amorphous In-Ga-O with In:Ga = 3:1, O atom (bonded to 3 In and 1 Ga; 2.60 Å from the defect) at an O vacancy holding one H (charge -1; as H on metal; the missing O was bonded to 4 In; nearest metals In at 2.0 Å, In at 2.3 Å, In at 2.3 Å, In at 2.3 Å and In at 3.6 Å) by HSE06 on r2SCAN geometries (remark: such values missed their lab check; a learned potential made the glass; it may ionize in a larger cell; metals trap two of the electrons, and in HSE06 such forms are almost never as stable as charge +1) -> ¹⁷O QCC (C_Q) 2.05 MHz
amorphous Ga-Zn-O with Ga:Zn = 1:1, O atom (bonded to 4 Zn at 1.93 to 2.15 Å), defect-free, melt-quenched sample 6 by r2SCAN with semicore states (remark: such values missed their lab check; a learned potential made the glass) -> ¹⁷O QCC (C_Q) -3.34 MHz
amorphous In-Ga-O with In:Ga = 2:1, O atom (bonded to 4 In; 3.53 Å from the defect) at interstitial H (charge +1; as a hydroxyl; nearest metals In at 2.5 Å, In at 2.7 Å, In at 2.7 Å, In at 2.8 Å and In at 2.9 Å) by LAK on r2SCAN geometries (remark: such values missed their lab check; a learned potential made the glass) -> ¹⁷O QCC (C_Q) 1.99 MHz
amorphous In-Ga-Zn-O (In:Ga:Zn = 1:3:6), O atom (bonded to 3 In and 1 Zn; 3.84 Å from the defect) at an O vacancy holding one H (charge +1; as H on metal; the missing O was bonded to 1 Ga and 3 Zn; nearest metals Zn at 1.7 Å, Zn at 2.1 Å, Ga at 2.7 Å, Zn at 2.7 Å and Ga at 3.5 Å) by r²SCAN (remark: such values missed their lab check; a learned potential made the glass) -> ¹⁷O QCC (C_Q) 4.59 MHz, η (EFG) 0.46
amorphous In-Ga-Zn-O (In:Ga:Zn = 1:1:4), O atom (bonded to 1 Ga and 2 Zn; 3.40 Å from the defect) at interstitial H (charge +1; as a hydroxyl; nearest metals Zn at 2.4 Å, Zn at 2.5 Å, Zn at 2.5 Å, Zn at 2.7 Å and In at 3.2 Å) by HSE06 on r2SCAN geometries (remark: such values missed their lab check; a learned potential made the glass; the sign means little, as η is near 1) -> ¹⁷O QCC (C_Q) 5.91 MHz
amorphous In-Ga-Zn-O (In:Ga:Zn = 3:1:1), O atom (bonded to 4 In at 2.14 to 2.24 Å), defect-free, melt-quenched sample 6 by r2SCAN with semicore states (remark: such values missed their lab check; a learned potential made the glass) -> ¹⁷O QCC (C_Q) -1.72 MHz
amorphous In-Ga-Zn oxide (In:Ga:Zn = 3:2:1), O atom (bonded to 1 In and 2 Ga; 3.00 Å from the defect) at an O vacancy holding one H (charge +1; as H on metal; the missing O was bonded to 1 In, 1 Ga and 1 Zn; nearest metals Ga at 1.8 Å, In at 2.1 Å, Zn at 2.3 Å, Ga at 3.1 Å and In at 3.7 Å) by r²SCAN (remark: such values missed their lab check; a learned potential made the glass) -> ¹⁷O QCC (C_Q) 5.50 MHz, η (EFG) 0.44
amorphous Ga-Zn-O with Ga:Zn = 1:5, O atom (bonded to 1 Ga and 2 Zn; 2.88 Å from the defect) at an O vacancy holding two H (charge 0; as two H on metals; the missing O was bonded to 4 Zn; nearest metals Zn at 1.6 Å, Zn at 2.1 Å, Zn at 2.1 Å, Zn at 2.7 Å and Zn at 3.5 Å) by r²SCAN (remark: such values missed their lab check; a learned potential made the glass; includes a lasting rearrangement of the glass) -> ¹⁷O QCC (C_Q) 4.87 MHz, η (EFG) 0.45
amorphous In-Zn-O with In:Zn = 1:2, O atom (bonded to 1 In and 2 Zn at 1.92 to 2.07 Å), defect-free, melt-quenched sample 3 by LAK on r2SCAN geometries (remark: such values missed their lab check; a learned potential made the glass) -> ¹⁷O QCC (C_Q) 4.16 MHz
amorphous Ga-Zn-O with Ga:Zn = 5:1, O atom (bonded to 3 Ga; 3.49 Å from the defect) at an O vacancy with two H 2.7 and 4.2 Å away (charge +2; as one H on metal and a hydroxyl; the missing O was bonded to 3 Ga; the metals nearest to the vacant site are Ga at 2.0 Å, Ga at 2.1 Å, Ga at 2.4 Å, Ga at 2.8 Å and Ga at 3.4 Å) by LAK on r2SCAN geometries (remark: such values missed their lab check; a learned potential made the glass) -> ¹⁷O QCC (C_Q) 5.09 MHz
amorphous In-Zn oxide (In:Zn = 5:1), O atom (bonded to 4 In; 3.99 Å from the defect) at an O vacancy holding one H (charge -1; as H on metal; the missing O was bonded to 3 In; nearest metals In at 1.9 Å, In at 2.0 Å, In at 3.4 Å, In at 3.5 Å and Zn at 3.5 Å) by r²SCAN (remark: such values missed their lab check; a learned potential made the glass; it may ionize in a larger cell; metals trap two of the electrons, and in HSE06 such forms are almost never as stable as charge +1) -> ¹⁷O QCC (C_Q) 0.83 MHz, η (EFG) 0.84
amorphous In-Ga-O with In:Ga = 1:5, O atom (bonded to 3 Ga; 3.74 Å from the defect) at an O vacancy holding two H (charge +2; as one H on metal and a hydroxyl; the missing O was bonded to 1 In and 2 Ga; nearest metals Ga at 1.8 Å, Ga at 1.9 Å, In at 2.5 Å, Ga at 3.2 Å and Ga at 3.6 Å) by LAK on r2SCAN geometries (remark: such values missed their lab check; a learned potential made the glass) -> ¹⁷O QCC (C_Q) 5.44 MHz
amorphous Ga-Zn-O with Ga:Zn = 1:2, O atom (bonded to 2 Ga and 1 Zn; 2.82 Å from the defect) at an O vacancy with one H 2.8 Å away (charge -1; as H on metal; the missing O was bonded to 3 Ga; the metals nearest to the vacant site are Ga at 1.5 Å, Ga at 1.6 Å, Ga at 2.5 Å, Zn at 3.3 Å and Zn at 3.7 Å) by HSE06 on r2SCAN geometries (remark: such values missed their lab check; a learned potential made the glass; metals trap two of the electrons, and in HSE06 such forms are almost never as stable as charge +1) -> ¹⁷O QCC (C_Q) 5.55 MHz
amorphous In-Ga-Zn-O (In:Ga:Zn = 5:1:3), O atom (bonded to 2 Ga and 1 Zn at 1.89 to 2.03 Å), defect-free, melt-quenched sample 5 by r2SCAN with semicore states (remark: such values missed their lab check; a learned potential made the glass) -> ¹⁷O QCC (C_Q) 3.38 MHz
amorphous In-Ga-Zn-O (In:Ga:Zn = 2:3:1), O atom (bonded to 1 In and 2 Ga; 2.30 Å from the defect) at interstitial H (charge +1; as a hydroxyl; nearest metals Ga at 2.3 Å, Ga at 2.6 Å, In at 2.6 Å, In at 3.0 Å and Ga at 3.0 Å) by HSE06 on r2SCAN geometries (remark: such values missed their lab check; a learned potential made the glass) -> ¹⁷O QCC (C_Q) 6.00 MHz
amorphous In-Zn oxide (In:Zn = 1:5), O atom (bonded to 4 Zn; 3.44 Å from the defect) at interstitial H (charge -1; as a hydroxyl; nearest metals Zn at 2.5 Å, Zn at 2.5 Å, Zn at 2.6 Å, Zn at 2.7 Å and In at 2.9 Å) by HSE06 on r2SCAN geometries (remark: such values missed their lab check; a learned potential made the glass; it may ionize in a larger cell; metals trap two of the electrons, and in HSE06 such forms are almost never as stable as charge +1; includes a lasting rearrangement of the glass; the sign means little, as η is near 1) -> ¹⁷O QCC (C_Q) -2.09 MHz
amorphous Ga-Zn-O with Ga:Zn = 2:1, O atom (bonded to 2 Ga and 1 Zn; 2.98 Å from the defect) at interstitial H (charge -1; as H on metal; nearest metals Zn at 1.6 Å, Zn at 1.7 Å, Zn at 2.8 Å, Ga at 3.0 Å and Zn at 3.1 Å) by r²SCAN (remark: such values missed their lab check; a learned potential made the glass; usually not the lowest form at this charge) -> ¹⁷O QCC (C_Q) -6.09 MHz, η (EFG) 0.88
amorphous In-Zn-O with In:Zn = 1:1, O atom (bonded to 1 In and 3 Zn; 3.28 Å from the defect) at an O vacancy holding one H (charge +1; as H on metal; the missing O was bonded to 1 In and 2 Zn; nearest metals Zn at 1.7 Å, Zn at 1.9 Å, In at 2.2 Å, Zn at 3.3 Å and Zn at 3.5 Å) by r²SCAN (remark: such values missed their lab check; a learned potential made the glass) -> ¹⁷O QCC (C_Q) -2.57 MHz, η (EFG) 0.44
amorphous In-Ga-Zn-O (In:Ga:Zn = 2:1:3), O atom (bonded to 2 In, 1 Ga and 1 Zn at 1.87 to 2.49 Å), defect-free, melt-quenched sample 6 by LAK on r2SCAN geometries (remark: such values missed their lab check; a learned potential made the glass) -> ¹⁷O QCC (C_Q) 3.85 MHz
amorphous In-Ga-Zn-O (In:Ga:Zn = 1:1:2), O atom (bonded to 3 In and 1 Zn; 3.08 Å from the defect) at an O vacancy (charge +2; the missing O was bonded to 4 In; nearest metals In at 2.3 Å, In at 2.4 Å, In at 2.4 Å, Zn at 2.8 Å and In at 3.3 Å) by LAK on r2SCAN geometries (remark: such values missed their lab check; a learned potential made the glass; includes a lasting rearrangement of the glass) -> ¹⁷O QCC (C_Q) 2.67 MHz
amorphous Ga2O3 (a-Ga2O3), O atom (bonded to 3 Ga; 2.10 Å from the defect) at an O vacancy holding two H (charge +2; as one H on metal and a hydroxyl; the missing O was bonded to 3 Ga; nearest metals Ga at 1.8 Å, Ga at 1.9 Å, Ga at 2.3 Å, Ga at 3.0 Å and Ga at 3.7 Å) by r²SCAN (remark: such values missed their lab check; a learned potential made the glass) -> ¹⁷O QCC (C_Q) 5.94 MHz, η (EFG) 0.11
amorphous In-Ga-Zn-O (In:Ga:Zn = 1:2:1), O atom (bonded to 1 In and 2 Ga at 1.85 to 2.20 Å), defect-free, melt-quenched sample 6 by LAK on r2SCAN geometries (remark: such values missed their lab check; a learned potential made the glass) -> ¹⁷O QCC (C_Q) 2.50 MHz
amorphous In-Ga-Zn-O (In:Ga:Zn = 3:1:2), O atom (bonded to 3 In and 1 Zn; 3.85 Å from the defect) at an O vacancy holding one H (charge -1; as H on metal; the missing O was bonded to 3 In and 1 Ga; nearest metals In at 2.0 Å, Ga at 2.1 Å, In at 2.2 Å, In at 2.2 Å and Zn at 3.3 Å) by HSE06 on r2SCAN geometries (remark: such values missed their lab check; a learned potential made the glass; it may ionize in a larger cell; metals trap two of the electrons, and in HSE06 such forms are almost never as stable as charge +1) -> ¹⁷O QCC (C_Q) 3.58 MHz
amorphous In2O3 (a-In2O3), O atom (bonded to 4 In at 2.14 to 2.21 Å), defect-free, melt-quenched sample 7 by r2SCAN with semicore states (remark: such values missed their lab check; a learned potential made the glass) -> ¹⁷O QCC (C_Q) 1.49 MHz
amorphous In-Ga-Zn-O (In:Ga:Zn = 2:1:2), O atom (bonded to 2 In and 1 Zn; 3.54 Å from the defect) at an O vacancy (charge +2; the missing O was bonded to 3 In and 1 Zn; nearest metals Zn at 2.0 Å, In at 2.2 Å, In at 2.6 Å, Zn at 2.8 Å and In at 3.2 Å) by HSE06 on r2SCAN geometries (remark: such values missed their lab check; a learned potential made the glass) -> ¹⁷O QCC (C_Q) 4.85 MHz
amorphous In-Zn-O with In:Zn = 2:1, O atom (bonded to 2 In and 2 Zn; 3.03 Å from the defect) at interstitial H (charge -1; as H on metal; nearest metals Zn at 1.6 Å, Zn at 2.2 Å, Zn at 2.7 Å, In at 2.8 Å and Zn at 3.0 Å) by HSE06 on r2SCAN geometries (remark: such values missed their lab check; a learned potential made the glass; usually not the lowest form at this charge; includes a lasting rearrangement of the glass) -> ¹⁷O QCC (C_Q) 3.71 MHz
amorphous InGaZnO4 of low density (5.53 g/cm³), O atom (bonded to 1 Ga and 2 Zn; 3.10 Å from the defect) at an O vacancy holding one H (charge -1; as H on metal; the missing O was bonded to 1 Ga and 2 Zn; nearest metals Zn at 1.2 Å, Zn at 1.8 Å, Ga at 1.9 Å, Zn at 3.3 Å and Ga at 3.8 Å) by LAK on r2SCAN geometries (remark: such values missed their lab check; a learned potential made the glass; it may ionize in a larger cell; metals trap two of the electrons, and in HSE06 such forms are almost never as stable as charge +1) -> ¹⁷O QCC (C_Q) 4.87 MHz
amorphous In-Ga-Zn-O (In:Ga:Zn = 5:1:6), O atom (bonded to 1 In, 1 Ga and 2 Zn; 2.90 Å from the defect) at interstitial H (charge -1; as H on metal; nearest metals In at 1.8 Å, Ga at 2.2 Å, Zn at 2.6 Å, Zn at 2.7 Å and Ga at 2.9 Å) by LAK on r2SCAN geometries (remark: such values missed their lab check; a learned potential made the glass; usually not the lowest form at this charge) -> ¹⁷O QCC (C_Q) -1.75 MHz
amorphous In-Zn-O with In:Zn = 1:3, O atom (bonded to 4 Zn; 3.66 Å from the defect) at interstitial H (charge +1; as a hydroxyl; nearest metals Zn at 2.4 Å, Zn at 2.4 Å, Zn at 2.6 Å, In at 2.6 Å and In at 2.9 Å) by LAK on r2SCAN geometries (remark: such values missed their lab check; a learned potential made the glass) -> ¹⁷O QCC (C_Q) -2.12 MHz
amorphous In-Ga-Zn-O (In:Ga:Zn = 1:4:1), O atom (bonded to 2 Ga and 1 Zn; 3.97 Å from the defect) at interstitial H (charge +1; as a hydroxyl; nearest metals Ga at 2.3 Å, Zn at 2.4 Å, Zn at 2.4 Å, Ga at 2.7 Å and Ga at 3.0 Å) by LAK on r2SCAN geometries (remark: such values missed their lab check; a learned potential made the glass; the sign means little, as η is near 1) -> ¹⁷O QCC (C_Q) 3.26 MHz